Simulation summary

Task: estimate the DFT-HSE06 result for interstitial molecular O2 in amorphous In-Ga-Zn-O with In:Ga:Zn of 1:1:4 (remark: a learned potential made the glass; not checked against measurements, and a related check on crystals missed).
Answer: standard deviation over sites beside voids of the effective correlation energy U 0.32 eV

Task: estimate the HSE06 (relaxed in HSE06) result for O2 as a molecular interstitial in an amorphous InGaZnO4 model obtained by cooling at 270 K ps⁻¹ (remark: a learned potential made the glass; not checked against measurements, and a related check on crystals missed).
Answer: standard deviation over sites beside voids of the effective correlation energy U 0.38 eV

Q: What does DFT-HSE06 give for an interstitial O2 molecule in amorphous In-Ga-Zn oxide (In:Ga:Zn = 3:2:1) (remark: a learned potential made the glass; not checked against measurements, and a related check on crystals missed)?
A: The standard deviation over sites beside voids of the effective correlation energy U is 0.44 eV.

Q: What does HISS give for (O2)_i in a-InZnO (In:Zn = 1:1) (remark: a learned potential made the glass; not checked against measurements, and a related check on crystals missed; the sites that gave a value needn't be typical)?
A: The standard deviation over sites beside voids of the effective correlation energy U is 0.52 eV.

Q: What does HISS give for (O2)_i in a-InGaO (In:Ga = 1:2) (remark: a learned potential made the glass; not checked against measurements, and a related check on crystals missed)?
A: The standard deviation over sites beside voids of the effective correlation energy U is 0.44 eV.

Q: What does HISS give for an interstitially incorporated O2 molecule in amorphous-phase In2O3 (remark: a learned potential made the glass; not checked against measurements, and a related check on crystals missed)?
A: The standard deviation over sites beside voids of the effective correlation energy U is 0.64 eV.

Task: estimate the DFT-r2SCAN result for (O2)_i in a-GaZnO (Ga:Zn = 1:5) (remark: a learned potential made the glass; not checked against measurements, and a related check on crystals missed).
Answer: standard deviation over sites beside voids of the effective correlation energy U 0.25 eV

Task: estimate the HISS result for interstitial molecular O2 in amorphous In-Ga-Zn-O with In:Ga:Zn of 5:1:6 (remark: a learned potential made the glass; not checked against measurements, and a related check on crystals missed).
Answer: standard deviation over sites beside voids of the effective correlation energy U 0.40 eV